Computed values

At the DFT (PBEsol) level, a neutral In vacancy (4-fold site) in In2AlNSb2 (#156) (supercell size: 24 atoms, reference: pure elements) shows a defect formation energy of 0.42 eV.
At the r2SCAN+rVV10 level, a neutral N interstitial in ThGa (Pnma) (32-atom cell, Ga-rich) shows a defect formation energy of -2.51 eV.
According to revPBE, a neutral Hf-on-Pb antisite (site 1 of 2) in Pb2HfZrO6 (R3m) (30-atom cell, from the pure elements) (remark: doubtful: it includes the strain energy of another functional's geometry) has a defect formation energy of 0.63 eV.
At the PET-OMat-S (machine-learned potential) level, a neutral Ac vacancy in AcH2 (Fm-3m) (48-atom cell, H-rich) shows a defect formation energy of 0.92 eV.
At the optB88-vdW level, neutral antisite Se on the Ge sublattice in GeSb2Se4 (#160) (supercell size: 28 atoms, reference: pure elements) (remark: doubtful: it includes the strain energy of another functional's geometry) shows a defect formation energy of 1.44 eV.
At the PET-MAD-S 1.6 (machine-learned potential) level, neutral antisite As on the Ga sublattice in GaB2As3 (#8) (supercell size: 30 atoms, reference: pure elements) shows a defect formation energy of 2.13 eV.
According to DFT (PBE), a neutral Ti-on-Ge antisite in Ti2SiGe (C2/m) (32-atom cell, from the pure elements) has a defect formation energy of 0.35 eV.
According to DFT (PBE), a neutral Lu vacancy in LuNi4Sn (F-43m) (24-atom cell, from the pure elements) (remark: doubtful) has a defect formation energy of 2.37 eV.
According to DFT (PBEsol), a neutral O vacancy (site 2 of 4) in ZrHf3O8 (P2/m) (24-atom cell, from the pure elements) (remark: doubtful: it includes the strain energy of another functional's geometry) has a defect formation energy of 7.00 eV.
According to DFT (PBEsol), neutral H at an interstitial site in InGaN2 (#156) (supercell size: 36 atoms, reference: pure elements) (remark: doubtful: it includes the strain energy of another functional's geometry) has a defect formation energy of 0.99 eV.
At the DFT (PBEsol) level, neutral antisite S on the W sublattice in a sheet of WS2 (36-atom host supercell, S-rich regime) shows a defect formation energy of 3.23 eV.
At the SevenNet-l3i5 (machine-learned potential) level, a neutral Ge vacancy (site 2 of 2) in GeSi2N4 (#6) (supercell size: 28 atoms, reference: pure elements) shows a defect formation energy of 8.56 eV.
According to SevenNet-0+D3(BJ) (machine-learned potential), a neutral Se interstitial in Cd3Hg3Se5Te (#156) (supercell size: 36 atoms, reference: pure elements) has a defect formation energy of 0.40 eV.
At the DFT (r2SCAN) level, a neutral Sn vacancy in a sheet of ZrSn2S6 (supercell size: 27 atoms, reference: pure elements) shows a defect formation energy of 3.47 eV.
According to DFT (PBEsol), neutral Li at an interstitial site in 2H-Si (supercell size: 48 atoms, reference: pure elements) has a defect formation energy of 0.15 eV.
At the DFT (PBEsol) level, a neutral Li vacancy in LiBa3N (#194) (supercell size: 30 atoms, reference: pure elements) shows a defect formation energy of 0.38 eV.
At the DFT (PBEsol) level, a neutral H interstitial in HfRu (Cmmm) (under -2% of biaxial strain in the (110) plane, 32-atom cell, Ru-rich) shows a defect formation energy of 0.40 eV.
At the DFT (PBEsol) level, a neutral Ga vacancy in CuPt-ordered InGaSb2 (supercell size: 28 atoms, reference: pure elements) shows a defect formation energy of 2.00 eV.
At the DFT (r2SCAN) level, a neutral Sn vacancy in TiSn3S8 (#166) (supercell size: 24 atoms, reference: pure elements) shows a defect formation energy of 2.30 eV.
According to DFT (PBEsol), neutral antisite Ti on the Ta sublattice in TiTaCo3Al3 (#115) (supercell size: 32 atoms, reference: pure elements) has a defect formation energy of -0.76 eV.
According to DFT (PBEsol), a neutral Sb-on-As antisite (site 1 of 3) in In5PAs3Sb (Cm) (30-atom cell, from the pure elements) has a defect formation energy of 0.36 eV.
At the DFT (r2SCAN) level, a neutral Ge vacancy in GeSi2C2Sn (#156) (supercell size: 24 atoms, reference: pure elements) (remark: doubtful) shows a defect formation energy of 1.32 eV.
At the DFT (PBEsol) level, a neutral P vacancy (site 6 of 10) in Ga10AlInP10As2 (#1) (supercell size: 24 atoms, reference: pure elements) shows a defect formation energy of 1.91 eV.
According to DFT (PBE), neutral antisite Si on the Os sublattice (13-fold site) in OsSi (#146) (32-atom supercell at +1% equibiaxial strain parallel to (111), Si-rich growth conditions) (remark: doubtful: it includes the strain energy of another functional's geometry) has a defect formation energy of 1.67 eV.